corundum (Al2O3), tantalum atom occupying an aluminum lattice site (Ta_{Al}), charge state +2
functional: DFT (r2SCAN)
remark: such values missed their lab check
initial-state O 1s binding-energy shift from the perfect crystal (mean over 3 atoms 1.9 Å from the defect's centre): 2.06 eV
initial-state O 1s binding-energy shift from the perfect crystal (mean over 3 atoms 2.0 Å from the defect's centre): 1.66 eV
initial-state O 1s binding-energy shift from the perfect crystal (mean over 3 atoms 3.2 Å from the defect's centre): 0.87 eV

HfZrO4 [Pc], F on O's site next to a vacancy of Zr, polar orthorhombic phase, Hf and Zr in alternate (001) planes, charge -1, on the O site with 2 Hf at 2.04 to 2.13 Å and 1 Zr at 2.17 Å
functional: DFT (r2SCAN)
remark: such values missed their lab check
initial-state O 1s binding-energy shift from the perfect crystal (one atom 4.3 Å from the defect's centre): -0.10 eV

monoclinic ZrO2 [No. 14], oxygen–oxygen complex (O_{i}–O_{i}), charge state +2
functional: DFT (r2SCAN)
remark: such values missed their lab check
initial-state O 1s binding-energy shift from the perfect crystal (one atom 0.5 Å from the defect's centre): 3.44 eV
initial-state O 1s binding-energy shift from the perfect crystal (one atom 1.9 Å from the defect's centre, the lower in value of 2 sorts there): 2.34 eV
initial-state O 1s binding-energy shift from the perfect crystal (one atom 1.9 Å from the defect's centre, the higher in value of 2 sorts there): 5.81 eV
initial-state O 1s binding-energy shift from the perfect crystal (one atom 2.6 Å from the defect's centre): 0.33 eV
initial-state O 1s binding-energy shift from the perfect crystal (one atom 2.7 Å from the defect's centre): 3.52 eV
initial-state O 1s binding-energy shift from the perfect crystal (one atom 2.9 Å from the defect's centre, the lower in value of 2 sorts there): 0.59 eV

monoclinic HfO2 [No. 14], lead atom occupying a hafnium lattice site (Pb_{Hf}), charge state -2
functional: DFT (r2SCAN)
remark: such values missed their lab check
initial-state O 1s binding-energy shift from the perfect crystal (one atom 2.2 Å from the defect's centre): -0.69 eV
initial-state O 1s binding-energy shift from the perfect crystal (one atom 2.3 Å from the defect's centre): -0.86 eV
initial-state O 1s binding-energy shift from the perfect crystal (mean over 2 atoms 2.4 Å from the defect's centre): -0.71 eV
initial-state O 1s binding-energy shift from the perfect crystal (mean over 2 atoms 2.5 Å from the defect's centre, the lower in value of 2 sorts there): -0.82 eV
initial-state O 1s binding-energy shift from the perfect crystal (one atom 2.5 Å from the defect's centre, the higher in value of 2 sorts there): -0.65 eV
initial-state O 1s binding-energy shift from the perfect crystal (one atom 3.6 Å from the defect's centre): -0.43 eV

α-quartz SiO2, vacancy–carbon complex (V_{O}–C_{Si}), charge state +2
functional: DFT (r2SCAN)
remark: such values missed their lab check; an unsure alignment
initial-state O 1s binding-energy shift from the perfect crystal (one atom 2.3 Å from the defect's centre): 1.82 eV
initial-state Si 2p binding-energy shift from the perfect crystal (one atom 2.4 Å from the defect's centre): 2.35 eV
initial-state O 1s binding-energy shift from the perfect crystal (mean over 2 atoms 2.5 Å from the defect's centre): 1.88 eV
initial-state O 1s binding-energy shift from the perfect crystal (one atom 2.8 Å from the defect's centre): 3.70 eV
initial-state O 1s binding-energy shift from the perfect crystal (one atom 3.0 Å from the defect's centre): 3.77 eV
initial-state O 1s binding-energy shift from the perfect crystal (one atom 3.4 Å from the defect's centre): 3.57 eV

monoclinic InGaZnO4 [No. 10], aluminum–aluminum complex (Al_{Ga}–Al_{Ga}), row-ordered Ga/Zn, charge state 0
functional: DFT (r2SCAN)
remark: such values missed their lab check
initial-state O 1s binding-energy shift from the perfect crystal (one atom 0.8 Å from the defect's centre): -0.45 eV
initial-state O 1s binding-energy shift from the perfect crystal (mean over 2 atoms 2.4 Å from the defect's centre): -0.28 eV
initial-state O 1s binding-energy shift from the perfect crystal (mean over 2 atoms 2.5 Å from the defect's centre): -0.23 eV
initial-state O 1s binding-energy shift from the perfect crystal (mean over 2 atoms 2.6 Å from the defect's centre): 0.04 eV
initial-state O 1s binding-energy shift from the perfect crystal (mean over 2 atoms 3.3 Å from the defect's centre): -0.23 eV
initial-state O 1s binding-energy shift from the perfect crystal (one atom 3.5 Å from the defect's centre): 0.09 eV

zincite (ZnO), silicon–lithium complex (Si_{Zn}–Li_{Zn}), charge state +1
functional: DFT (r2SCAN)
remark: such values missed their lab check
initial-state O 1s binding-energy shift from the perfect crystal (one atom 1.1 Å from the defect's centre): 0.86 eV
initial-state O 1s binding-energy shift from the perfect crystal (one atom 2.0 Å from the defect's centre): 1.25 eV
initial-state O 1s binding-energy shift from the perfect crystal (mean over 2 atoms 2.5 Å from the defect's centre): -0.30 eV
initial-state O 1s binding-energy shift from the perfect crystal (mean over 2 atoms 2.9 Å from the defect's centre): 1.34 eV
initial-state O 1s binding-energy shift from the perfect crystal (one atom 3.4 Å from the defect's centre): -0.39 eV

bixbyite In2O3 [Ia-3], Si on In's site next to interstitial O, charge -1, on the In site with 6 O at 2.13 to 2.23 Å
functional: DFT (r2SCAN)
remark: such values missed their lab check
initial-state O 1s binding-energy shift from the perfect crystal (one atom 0.8 Å from the defect's centre): -0.76 eV
initial-state O 1s binding-energy shift from the perfect crystal (one atom 1.9 Å from the defect's centre): -0.18 eV
initial-state O 1s binding-energy shift from the perfect crystal (one atom 2.0 Å from the defect's centre, the lower in value of 2 sorts there): -0.33 eV
initial-state O 1s binding-energy shift from the perfect crystal (one atom 2.0 Å from the defect's centre, the higher in value of 2 sorts there): 0.12 eV
initial-state O 1s binding-energy shift from the perfect crystal (one atom 3.0 Å from the defect's centre): -0.26 eV
initial-state O 1s binding-energy shift from the perfect crystal (one atom 3.1 Å from the defect's centre): -0.51 eV